Relaxed structures from a DFT study of these cases:
- an O vacancy with added N near the interface of amorphous Al2O3 on β-Ga2O3(-201)
- an O vacancy near the interface of amorphous Al2O3 on β-Ga2O3(-201)

They can include metastable forms and reference structures, such as a clean host or a free molecule. Learned potentials proposed many of the starting structures, and made any amorphous part.

A periodic cell (Al48Ga60NO161, net moment 1 μB), relaxed in r2SCAN:
270
Lattice="10.5862 0 0 0.3246 10.5813 0 0 0 25.3893" pbc="T T T"
Al 0.457 9.93 0.027
Ga 5.969 8.674 0.124
Ga 3.677 6.653 0.217
Ga 9.875 2.249 0.345
Ga 7.824 0.137 0.415
Ga 1.686 4.23 0.444
O 3.374 4.851 0.826
O 5.446 6.935 0.787
O 7.601 9.071 1.039
O 0.98 2.667 1.089
O 0.394 5.511 1.073
O 4.762 9.946 1.105
O 9.588 0.462 1.177
O 3.878 1.905 1.241
O 6.202 4.014 1.164
O 8.385 6.129 1.163
O 6.65 1.426 1.268
O 2.608 7.686 1.286
O 10.486 8.486 1.309
O 1.846 10.424 1.315
O 8.807 3.38 1.407
Ga 6.454 5.876 2.023
Ga 4.338 3.755 2.088
Ga 2.076 1.595 2.23
Ga 1.037 7.18 2.245
Ga 8.689 8.017 2.184
Ga 3.212 9.27 2.166
Ga 5.068 0.784 2.42
Ga 7.268 2.89 2.484
Ga 9.38 4.94 2.476
Ga 10.841 10.105 2.628
O 4.937 5.302 3.132
O 2.762 3.203 3.166
O 7.12 7.352 3.158
O 3.315 0.378 3.299
O 5.502 2.519 3.336
O 9.893 6.71 3.259
O 7.665 4.631 3.358
O 2.071 6.024 3.428
O 4.286 8.181 3.418
O 1.487 8.826 3.408
O 0.628 1.069 3.488
O 9.258 9.439 3.456
O 6.454 10.248 3.512
O 8.326 1.758 3.599
O 10.52 3.922 3.569
Ga 3.782 6.489 3.957
Ga 5.986 8.527 4.016
Ga 10.009 2.257 4.15
Ga 1.658 4.351 4.071
Ga 7.794 0.093 4.156
Ga 9.75 6.882 5.13
Ga 3.19 0.52 5.155
Ga 5.374 2.646 5.194
Ga 7.556 4.768 5.207
Ga 1.378 8.953 5.248
O 4.892 0.957 5.717
O 7.072 3.08 5.75
O 9.262 5.206 5.726
O 0.846 7.276 5.74
O 3.064 9.431 5.752
O 4.219 3.841 5.937
O 1.49 4.485 5.934
O 6.405 5.963 5.941
O 3.663 6.604 5.864
O 8.604 8.056 5.945
O 5.859 8.708 5.898
O 7.684 0.258 5.996
O 2.057 1.716 5.961
O 9.868 2.389 5.997
O 10.789 10.167 5.979
Ga 4.849 5.381 6.94
Ga 4.096 8.35 6.939
Ga 0.501 1.133 6.985
Ga 8.104 2.026 7.011
Ga 2.676 3.251 6.973
Ga 10.287 4.142 6.984
Ga 1.897 6.231 6.954
Ga 7.05 7.489 6.957
Ga 9.23 9.588 6.986
Ga 6.252 10.481 6.972
O 9.315 0.776 8.003
O 6.545 1.442 8.005
O 0.915 2.899 7.992
O 8.729 3.57 8.012
O 3.103 5.022 7.982
O 0.348 5.657 8.004
O 5.275 7.124 7.972
O 2.525 7.778 7.956
O 7.457 9.229 7.988
O 4.714 9.889 7.98
O 1.538 0.065 8.218
O 3.719 2.187 8.201
O 5.889 4.319 8.204
O 8.083 6.423 8.209
O 10.27 8.523 8.214
Ga 3.237 0.504 8.761
Ga 5.399 2.644 8.783
Ga 7.573 4.761 8.797
Ga 9.777 6.848 8.788
Ga 1.381 8.959 8.772
Ga 5.165 7.259 9.838
Ga 9.193 0.91 9.858
Ga 0.786 3.045 9.851
Ga 2.974 5.154 9.851
Ga 7.343 9.366 9.851
O 0.297 1.365 10.416
O 2.487 3.47 10.397
O 4.667 5.59 10.424
O 6.857 7.686 10.414
O 9.035 9.808 10.409
O 3.114 0.641 10.622
O 8.041 2.114 10.633
O 5.283 2.771 10.642
O 10.21 4.235 10.628
O 3.998 8.445 10.607
O 1.251 9.096 10.63
O 6.18 10.576 10.601
O 7.467 4.895 10.663
O 1.82 6.343 10.651
O 9.665 6.995 10.651
Ga 1.349 0.283 11.627
Ga 6.474 1.53 11.636
Ga 8.659 3.662 11.649
Ga 4.636 9.986 11.619
Ga 3.522 2.412 11.658
Ga 5.687 4.532 11.692
Ga 0.255 5.767 11.674
Ga 7.885 6.636 11.699
Ga 2.45 7.875 11.655
Ga 10.081 8.742 11.661
O 1.969 1.817 12.633
O 10.695 10.302 12.622
O 4.72 1.169 12.708
O 6.899 3.286 12.706
O 4.12 3.959 12.657
O 6.32 6.065 12.696
O 8.523 8.179 12.656
O 2.872 9.612 12.663
O 7.512 0.452 12.832
O 1.292 4.683 12.847
O 9.122 5.432 12.752
O 0.687 7.545 12.775
O 5.679 8.912 12.821
O 9.673 2.624 12.901
O 3.458 6.846 12.938
Ga 9.207 0.908 13.357
Ga 0.818 3.01 13.407
Ga 7.362 9.354 13.41
Ga 2.961 5.152 13.455
Ga 5.157 7.271 13.456
Al 2.8 9.721 14.434
Al 4.663 1.193 14.514
Al 6.823 3.364 14.5
Al 9.153 5.539 14.577
Al 0.581 7.644 14.592
O 4.455 10.137 14.939
O 6.283 1.739 15
O 1.306 0.232 15.145
N 8.558 3.834 15.067
O 0.206 5.985 15.109
O 9.09 0.948 15.192
O 0.772 2.902 15.233
O 5.633 4.53 15.195
O 2.183 8.223 15.156
O 7.263 9.488 15.25
O 2.872 5.04 15.262
O 8.016 6.705 15.301
O 5.336 7.367 15.302
O 3.535 2.298 15.357
O 9.999 8.744 15.389
Al 6.442 6.062 15.895
Al 1.879 1.695 16.009
Al 7.316 0.656 16.107
Al 4.058 3.894 16.1
Al 9.678 2.697 16.229
Al 5.568 9.041 16.164
Al 10.506 10.332 16.175
Al 1.362 5.147 16.446
Al 8.469 8.292 16.425
Al 2.354 8.293 16.963
O 5.655 0.111 17.069
O 0.119 1.351 17.128
O 7.987 2.197 17.116
O 10.5 4.16 17.203
O 8.733 10.166 17.227
O 6.982 5.21 17.34
O 1.517 6.769 17.349
O 6.749 8.06 17.332
O 3.959 9.033 17.26
O 2.664 4.167 17.43
O 2.617 1.018 17.55
O 1.05 9.437 17.454
O 5.108 3.515 17.667
O 9.32 7.18 17.697
Al 4.105 0.124 17.925
Al 6.981 3.379 18.097
Al 1.089 0.406 18.288
Al 8.22 5.928 18.35
Al 3.821 4.105 18.727
Al 0.334 7.414 18.687
Al 7.799 0.545 18.798
Al 10.22 4.095 18.929
O 8.464 4.242 18.991
Al 6.63 8.263 19.106
O 6.615 1.904 19.184
O 10.704 5.739 19.56
O 2.106 7.895 19.63
O 4.365 0.43 19.674
O 4.182 5.551 19.664
O 7.478 6.787 19.707
O 4.927 8.329 19.715
O 7.547 9.628 19.692
O 9.144 0.681 19.883
O 0.465 2.862 19.868
O 10.301 8.576 19.92
O 1.169 0.16 19.959
O 3.488 2.929 20.005
Al 3.611 7.164 20.116
Al 5.21 2.053 20.291
Al 1.941 3.058 20.826
Al 4.41 9.699 20.802
Al 10.526 1.265 20.9
Al 1.229 9.091 20.854
Al 9.052 9.6 20.854
O 5.812 3.708 20.982
Al 5.03 5.287 21.345
Al 0.327 5.813 21.308
Al 7.986 6.484 21.384
O 1.666 4.65 21.675
O 9.24 5.229 21.838
O 4.087 6.851 21.805
O 2.912 9.415 21.775
O 8.638 8.023 21.917
O 10.596 10.232 21.919
O 5.388 1.464 21.989
O 1.575 1.812 21.961
O 0.902 7.318 22.005
O 6.41 6.231 22.073
O 5.542 9.305 22.09
O 9.494 2.201 22.238
O 8.14 10.541 22.316
Al 6.157 0.058 22.75
Al 5.606 3.126 22.772
O 4.29 4.403 22.778
Al 5.484 7.631 22.828
Al 8.89 3.728 22.898
Al 9.258 0.636 23.212
Al 2.647 4.749 23.177
O 7.193 3.697 23.499
Al 3.102 9.399 23.564
Al 1.737 1.708 23.684
Al 0.976 7.361 23.738
Al 8.623 8.281 23.667
O 6.916 7.951 23.995
O 3.055 0.52 24.109
O 2.06 3.396 24.157
O 2.189 6.122 24.221
O 9.861 7.031 24.239
O 4.266 8.146 24.194
O 1.523 8.943 24.267
O 0.235 1.017 24.361
O 5.272 2.41 24.418
O 9.754 4.136 24.411
O 9.409 9.717 24.402
O 6.202 10.488 24.508
O 8.256 1.662 24.679
Al 4.49 0.963 25.151
Al 6.822 2.875 25.154
Al 9.579 5.649 25.297

A periodic cell (Al48Ga60NO161, charge +1), relaxed in r2SCAN:
270
Lattice="10.5862 0 0 0.3246 10.5813 0 0 0 25.3893" pbc="T T T"
Ga 5.966 8.659 0.107
Al 0.455 9.924 0.051
Ga 3.678 6.646 0.239
Ga 7.801 0.125 0.411
Ga 9.869 2.198 0.396
Ga 1.676 4.221 0.478
O 3.37 4.843 0.828
O 5.449 6.928 0.779
O 7.594 9.056 1.028
O 0.975 2.649 1.096
O 0.386 5.508 1.069
O 4.76 9.948 1.098
O 9.569 0.441 1.187
O 6.196 4.013 1.17
O 8.382 6.135 1.167
O 6.648 1.431 1.258
O 3.876 1.902 1.252
O 2.605 7.689 1.288
O 10.488 8.478 1.308
O 1.838 10.425 1.331
O 8.803 3.385 1.381
Ga 6.454 5.879 2.032
Ga 4.338 3.754 2.099
Ga 8.685 8.017 2.188
Ga 3.214 9.27 2.173
Ga 2.079 1.591 2.251
Ga 1.039 7.186 2.265
Ga 5.064 0.787 2.433
Ga 7.269 2.896 2.49
Ga 9.383 4.944 2.477
Ga 10.842 10.103 2.649
O 4.937 5.305 3.133
O 2.758 3.207 3.167
O 7.119 7.354 3.161
O 3.316 0.376 3.308
O 5.506 2.519 3.34
O 9.896 6.711 3.262
O 7.671 4.631 3.358
O 2.076 6.023 3.429
O 4.29 8.181 3.415
O 1.489 8.824 3.417
O 0.623 1.072 3.497
O 9.255 9.438 3.455
O 6.459 10.248 3.506
O 8.332 1.759 3.59
O 10.523 3.921 3.561
Ga 3.785 6.492 3.967
Ga 5.988 8.53 4.022
Ga 1.657 4.354 4.081
Ga 7.795 0.098 4.159
Ga 10.009 2.264 4.161
Ga 9.758 6.885 5.137
Ga 3.199 0.523 5.168
Ga 5.384 2.651 5.202
Ga 7.566 4.773 5.211
Ga 1.387 8.956 5.261
O 4.902 0.961 5.72
O 7.084 3.084 5.75
O 9.273 5.208 5.728
O 0.855 7.278 5.744
O 3.074 9.433 5.756
O 4.23 3.848 5.942
O 1.497 4.491 5.941
O 6.414 5.969 5.942
O 3.671 6.609 5.87
O 8.611 8.061 5.947
O 5.866 8.714 5.902
O 7.693 0.265 5.997
O 2.067 1.724 5.966
O 9.876 2.397 6.004
O 10.798 10.173 5.981
Ga 4.862 5.388 6.945
Ga 4.107 8.357 6.948
Ga 0.509 1.143 6.989
Ga 8.113 2.035 7.017
Ga 2.687 3.259 6.978
Ga 10.296 4.151 6.995
Ga 1.907 6.238 6.96
Ga 7.06 7.493 6.96
Ga 9.237 9.594 6.985
Ga 6.262 10.488 6.977
O 9.325 0.785 8.004
O 6.557 1.45 8.009
O 0.927 2.909 8.002
O 8.741 3.577 8.023
O 3.117 5.029 7.986
O 0.359 5.665 8.012
O 5.287 7.131 7.977
O 2.534 7.784 7.96
O 7.466 9.235 7.989
O 4.722 9.9 7.984
O 1.549 0.076 8.216
O 3.732 2.203 8.211
O 5.904 4.332 8.216
O 8.091 6.43 8.218
O 10.274 8.532 8.217
Ga 3.246 0.518 8.76
Ga 5.416 2.655 8.787
Ga 7.589 4.768 8.813
Ga 9.785 6.856 8.792
Ga 1.387 8.972 8.762
Ga 2.997 5.164 9.849
Ga 5.186 7.269 9.842
Ga 7.356 9.373 9.849
Ga 9.207 0.927 9.855
Ga 0.8 3.06 9.86
O 0.314 1.374 10.415
O 2.501 3.487 10.415
O 4.684 5.604 10.44
O 6.874 7.697 10.433
O 9.043 9.828 10.416
O 5.871 0.009 10.598
O 3.118 0.668 10.624
O 8.064 2.13 10.646
O 10.23 4.251 10.645
O 4.011 8.467 10.592
O 1.258 9.108 10.62
O 5.317 2.789 10.651
O 7.494 4.904 10.686
O 1.84 6.339 10.668
O 9.677 7.002 10.657
Ga 1.355 0.312 11.633
Ga 6.496 1.543 11.628
Ga 2.461 7.9 11.625
Ga 10.092 8.749 11.639
Ga 4.645 10.007 11.601
Ga 3.531 2.422 11.658
Ga 8.694 3.67 11.68
Ga 5.732 4.54 11.692
Ga 0.27 5.773 11.69
Ga 7.913 6.642 11.723
O 10.718 10.287 12.635
O 4.73 1.184 12.694
O 1.982 1.84 12.677
O 6.959 3.306 12.749
O 4.163 3.957 12.656
O 6.337 6.08 12.709
O 8.542 8.195 12.665
O 2.873 9.641 12.652
O 7.519 0.472 12.839
O 9.165 5.453 12.796
O 0.699 7.554 12.757
O 5.675 8.941 12.817
O 9.738 2.593 12.868
O 1.31 4.694 12.894
O 3.467 6.887 12.916
Ga 9.224 0.907 13.329
Ga 3.008 5.178 13.367
Ga 5.166 7.296 13.435
Ga 7.364 9.37 13.383
Ga 0.826 3.028 13.485
Al 2.776 9.786 14.413
Al 4.643 1.216 14.485
Al 6.841 3.372 14.539
Al 0.577 7.697 14.543
Al 9.215 5.507 14.648
O 4.43 10.17 14.941
O 6.257 1.745 15.002
N 8.59 3.845 15.103
O 0.299 6.023 15.133
O 2.167 8.28 15.139
O 1.283 0.288 15.164
O 9.081 0.94 15.181
O 5.638 4.523 15.18
O 3.028 5.14 15.2
O 7.234 9.489 15.226
O 3.502 2.328 15.323
O 8.03 6.679 15.334
O 5.322 7.377 15.285
O 0.733 3 15.351
O 9.99 8.749 15.365
Al 6.417 6.067 15.881
Al 1.86 1.753 16.027
Al 4.096 3.891 16.037
Al 7.231 0.596 16.102
Al 5.547 9.041 16.147
Al 9.519 2.518 16.179
Al 10.463 10.319 16.19
Al 1.624 5.386 16.285
Al 8.462 8.283 16.403
O 9.135 4.281 16.528
Al 2.345 8.38 16.933
O 5.637 0.099 17.072
O 7.861 2.055 17.141
O 0.047 1.383 17.166
O 8.733 10.118 17.194
O 6.747 8.064 17.296
O 3.943 9.067 17.259
O 2.539 4.212 17.361
O 6.782 5.231 17.391
O 1.577 6.836 17.354
O 1.026 9.468 17.461
O 2.583 1.056 17.556
O 4.987 3.469 17.629
O 9.349 7.154 17.654
Al 4.082 0.151 17.918
Al 6.873 3.356 18.061
Al 8.212 5.859 18.178
Al 1.052 0.441 18.293
Al 3.705 4.102 18.681
Al 0.312 7.428 18.673
Al 7.768 0.582 18.758
O 8.331 4.214 18.992
Al 6.644 8.245 19.064
O 6.547 1.916 19.194
O 4.129 5.525 19.637
O 10.659 5.751 19.594
O 7.531 6.766 19.605
O 4.326 0.434 19.671
O 2.073 7.85 19.684
O 4.932 8.319 19.685
O 7.538 9.629 19.658
O 9.11 0.694 19.875
Al 9.757 4.194 19.914
O 10.305 8.589 19.913
O 1.151 0.192 19.962
O 0.337 2.913 20.01
O 3.398 2.935 19.976
Al 3.622 7.157 20.087
Al 5.152 2.048 20.299
Al 9.032 9.602 20.819
Al 4.419 9.686 20.789
Al 10.502 1.242 20.921
Al 1.895 3.08 20.864
Al 1.23 9.111 20.876
O 5.755 3.684 20.988
Al 5.003 5.269 21.329
Al 0.491 5.979 21.288
Al 7.972 6.471 21.279
O 9.268 5.04 21.583
O 1.684 4.71 21.69
O 4.097 6.845 21.778
O 2.921 9.436 21.77
O 8.67 7.952 21.882
O 10.585 10.232 21.916
O 5.369 1.446 21.992
O 1.553 1.828 21.994
O 6.421 6.211 22.008
O 0.932 7.437 22.067
O 5.556 9.285 22.065
O 9.439 2.174 22.233
O 8.135 10.477 22.319
Al 6.149 0.041 22.746
Al 5.574 3.111 22.785
O 4.283 4.412 22.795
Al 5.492 7.615 22.807
Al 8.85 3.662 22.953
Al 9.245 0.605 23.23
Al 2.651 4.756 23.221
O 7.16 3.691 23.503
Al 8.62 8.275 23.631
Al 3.112 9.406 23.564
Al 1.732 1.709 23.716
Al 0.985 7.391 23.808
O 6.92 7.93 23.967
O 3.054 0.524 24.118
O 2.039 3.405 24.175
O 2.196 6.144 24.232
O 9.86 7.028 24.218
O 4.278 8.147 24.176
O 1.541 8.97 24.296
O 0.22 1.016 24.371
O 5.257 2.395 24.427
O 9.74 4.202 24.357
O 9.411 9.698 24.399
O 6.206 10.476 24.504
O 8.255 1.657 24.67
Al 4.486 0.945 25.17
Al 6.801 2.862 25.176
Al 9.569 5.664 25.3

A periodic cell (Al48Ga60NO161, charge +1), relaxed in r2SCAN:
270
Lattice="10.5862 0 0 0.3246 10.5813 0 0 0 25.3893" pbc="T T T"
Al 0.463 9.915 0.031
Ga 5.972 8.666 0.127
Ga 3.679 6.646 0.219
Ga 9.878 2.245 0.346
Ga 7.83 0.13 0.425
Ga 1.689 4.226 0.433
O 3.376 4.846 0.825
O 5.446 6.933 0.797
O 7.601 9.066 1.046
O 0.982 2.666 1.088
O 0.396 5.504 1.076
O 4.761 9.942 1.105
O 9.591 0.46 1.183
O 3.878 1.902 1.235
O 6.202 4.007 1.155
O 8.386 6.124 1.163
O 6.649 1.422 1.264
O 2.609 7.681 1.287
O 10.486 8.482 1.314
O 1.847 10.42 1.316
O 8.813 3.376 1.412
Ga 6.458 5.873 2.022
Ga 4.338 3.753 2.083
Ga 2.076 1.596 2.227
Ga 1.036 7.177 2.241
Ga 8.69 8.015 2.187
Ga 3.211 9.268 2.162
Ga 5.065 0.786 2.415
Ga 7.267 2.891 2.475
Ga 9.381 4.939 2.474
Ga 10.84 10.107 2.63
O 4.937 5.301 3.134
O 2.763 3.202 3.17
O 7.121 7.353 3.166
O 3.314 0.383 3.298
O 5.501 2.522 3.33
O 9.89 6.711 3.259
O 7.66 4.636 3.352
O 2.064 6.029 3.434
O 4.28 8.189 3.422
O 1.485 8.828 3.41
O 0.627 1.072 3.494
O 9.258 9.442 3.463
O 6.449 10.257 3.516
O 8.318 1.767 3.606
O 10.514 3.929 3.579
Ga 3.779 6.494 3.946
Ga 5.983 8.534 4.007
Ga 10.005 2.261 4.146
Ga 1.656 4.353 4.066
Ga 7.791 0.1 4.152
Ga 3.18 0.539 5.148
Ga 9.738 6.899 5.122
Ga 5.363 2.667 5.181
Ga 7.543 4.788 5.193
Ga 1.367 8.969 5.244
O 4.877 0.984 5.728
O 9.243 5.23 5.736
O 7.054 3.107 5.759
O 0.826 7.299 5.755
O 3.046 9.458 5.766
O 4.204 3.859 5.929
O 1.473 4.503 5.935
O 6.393 5.983 5.934
O 3.646 6.625 5.861
O 8.595 8.079 5.941
O 5.846 8.732 5.895
O 7.675 0.283 5.995
O 2.047 1.731 5.965
O 9.857 2.407 5.998
O 10.782 10.186 5.983
Ga 4.83 5.406 6.918
Ga 1.883 6.25 6.948
Ga 7.034 7.517 6.937
Ga 4.084 8.372 6.932
Ga 0.491 1.152 6.979
Ga 8.095 2.048 7.002
Ga 2.663 3.271 6.961
Ga 10.275 4.16 6.975
Ga 9.219 9.611 6.973
Ga 6.242 10.506 6.965
O 9.306 0.804 8.007
O 6.545 1.465 8.022
O 0.901 2.919 7.994
O 8.72 3.589 8.027
O 3.086 5.043 7.975
O 0.336 5.668 8.022
O 5.261 7.149 7.963
O 2.515 7.794 7.969
O 7.447 9.258 7.979
O 4.707 9.909 7.991
O 1.517 0.096 8.241
O 3.697 2.214 8.207
O 5.858 4.35 8.194
O 8.063 6.464 8.2
O 10.255 8.558 8.219
Ga 7.546 4.798 8.747
Ga 3.226 0.526 8.755
Ga 5.381 2.671 8.761
Ga 9.761 6.881 8.763
Ga 1.369 8.982 8.768
Ga 0.787 3.06 9.841
Ga 2.958 5.189 9.832
Ga 5.143 7.299 9.818
Ga 7.331 9.406 9.83
Ga 9.201 0.928 9.852
O 0.282 1.404 10.449
O 2.475 3.51 10.401
O 4.641 5.635 10.418
O 6.833 7.733 10.404
O 9.018 9.84 10.415
O 5.851 0.031 10.605
O 3.097 0.679 10.629
O 5.281 2.799 10.629
O 7.437 4.939 10.621
O 9.655 7.02 10.633
O 3.982 8.483 10.611
O 1.229 9.129 10.641
O 8.112 2.122 10.744
O 10.222 4.194 10.727
O 1.811 6.371 10.664
Ga 1.347 0.308 11.619
Ga 6.461 1.56 11.627
Ga 3.508 2.444 11.645
Ga 8.589 3.761 11.62
Ga 4.63 10.017 11.616
Ga 5.655 4.571 11.668
Ga 0.248 5.805 11.657
Ga 7.863 6.696 11.665
Ga 2.441 7.908 11.658
Ga 10.069 8.779 11.654
O 1.905 1.875 12.623
O 4.103 3.987 12.646
O 10.666 10.397 12.611
O 4.69 1.192 12.701
O 6.869 3.316 12.674
O 9.102 5.484 12.695
O 6.313 6.093 12.667
O 8.519 8.214 12.65
O 2.851 9.647 12.668
O 7.493 0.486 12.849
O 0.667 7.591 12.787
O 5.677 8.941 12.82
O 1.281 4.738 12.876
O 3.454 6.89 12.95
Ga 9.168 0.919 13.41
O 9.462 2.905 13.355
Ga 5.166 7.295 13.45
Ga 7.356 9.374 13.42
Ga 0.871 3.081 13.483
Ga 2.974 5.195 13.459
Al 2.801 9.706 14.443
Al 4.669 1.163 14.505
Al 6.875 3.29 14.464
Al 9.207 5.49 14.497
Al 0.578 7.637 14.61
N 8.817 3.58 14.657
O 4.462 10.108 14.93
O 6.301 1.687 14.957
O 0.228 5.957 15.088
O 1.32 0.23 15.159
O 9.114 0.898 15.221
O 5.729 4.468 15.185
O 2.179 8.214 15.17
O 0.845 2.906 15.283
O 2.924 5.032 15.264
O 8.05 6.567 15.282
O 5.371 7.341 15.296
O 7.29 9.452 15.265
O 3.564 2.272 15.36
O 9.997 8.727 15.426
Al 6.46 6.022 15.884
Al 1.928 1.674 16.035
Al 7.305 0.668 16.14
Al 4.091 3.864 16.097
Al 9.718 2.668 16.232
Al 5.581 9.019 16.17
Al 10.543 10.317 16.19
Al 1.379 5.121 16.448
Al 8.473 8.281 16.453
O 7.967 2.37 16.921
O 5.647 0.107 17.044
Al 2.361 8.273 16.984
O 0.122 1.341 17.147
O 10.462 4.16 17.174
O 1.514 6.745 17.341
O 6.77 8.056 17.342
O 3.973 9.01 17.256
O 8.704 10.22 17.277
O 2.656 4.122 17.418
O 6.971 5.221 17.362
O 1.062 9.432 17.461
O 2.629 0.995 17.569
O 5.111 3.507 17.655
O 9.322 7.171 17.704
Al 4.116 0.096 17.93
Al 6.994 3.392 18.067
Al 1.095 0.398 18.312
Al 8.233 5.909 18.364
Al 3.816 4.079 18.722
Al 0.343 7.383 18.702
Al 7.79 0.448 18.883
Al 10.222 4.065 18.922
O 8.469 4.216 18.986
O 6.655 1.867 19.116
Al 6.627 8.212 19.126
O 10.707 5.708 19.554
O 2.108 7.866 19.613
O 4.4 0.4 19.669
O 4.177 5.526 19.655
O 7.488 6.752 19.723
O 4.924 8.299 19.713
O 7.542 9.564 19.746
O 0.478 2.829 19.847
O 9.15 0.638 19.918
O 10.307 8.544 19.93
O 1.177 0.129 19.974
O 3.499 2.892 19.989
Al 3.608 7.136 20.122
Al 5.245 2.028 20.265
Al 1.953 3.027 20.818
Al 4.424 9.674 20.805
Al 10.538 1.232 20.923
O 5.832 3.679 20.947
Al 1.238 9.058 20.866
Al 9.072 9.547 20.903
Al 5.041 5.257 21.333
Al 0.335 5.782 21.308
Al 7.994 6.45 21.404
O 1.676 4.622 21.662
O 9.252 5.196 21.838
O 4.092 6.817 21.804
O 2.923 9.382 21.771
O 8.654 7.985 21.939
O 10.611 10.193 21.939
O 5.426 1.435 21.962
O 1.576 1.789 21.959
O 0.916 7.289 21.999
O 6.412 6.2 22.079
O 5.552 9.275 22.092
O 9.502 2.172 22.242
O 8.153 10.502 22.333
O 4.295 4.358 22.746
Al 6.167 0.028 22.754
Al 5.619 3.094 22.755
Al 5.487 7.601 22.836
Al 8.898 3.699 22.902
Al 9.265 0.613 23.23
Al 2.66 4.726 23.166
O 7.197 3.673 23.486
Al 3.104 9.378 23.564
Al 1.741 1.691 23.685
Al 0.981 7.339 23.736
Al 8.627 8.259 23.689
O 6.919 7.928 24.003
O 3.057 0.5 24.102
O 2.068 3.378 24.152
O 2.194 6.097 24.214
O 9.869 7.01 24.242
O 4.266 8.122 24.192
O 1.526 8.921 24.267
O 0.239 1 24.365
O 5.274 2.386 24.401
O 9.758 4.114 24.416
O 9.414 9.698 24.417
O 6.199 10.468 24.508
O 8.259 1.648 24.68
Al 4.488 0.946 25.148
Al 6.816 2.859 25.146
Al 9.579 5.63 25.3
